Computed values

With r²SCAN, we obtain for GeAs (#160) a net magnetic moment of 0.00 μB per atom.